Formula  Case  Method  Remark  Equilibrium charge state for E<sub>F</sub> = E<sub>VBM</sub> of a-In<sub>3</sub>GaZn<sub>2</sub>O<sub>8</sub> [e]  Stable charge state at the CBM of amorphous In<sub>3</sub>GaZn<sub>2</sub>O<sub>8</sub> [e]
near-interface C_O in an a-Al<sub>2</sub>O<sub>3</sub>/a-In<sub>3</sub>GaZn<sub>2</sub>O<sub>8</sub> stack  2.3 Å into the amorphous In3GaZn2O8 from interface 1  HISS  one site in one model; shallow levels aren't counted; a nearby site is lower; a lower state of another sort isn't counted; includes a wider rearrangement of the stack  6  4
near-interface N_O in an a-HfO<sub>2</sub>/a-In<sub>3</sub>GaZn<sub>2</sub>O<sub>8</sub> stack  0.5 Å into the amorphous In3GaZn2O8 from interface 1, at a site bonded to 1 Ga + 1 Hf + 1 Zn  HSE06  one site in one model; shallow levels aren't counted; includes a wider rearrangement of the stack; a more oxidized form may be more stable  5  -1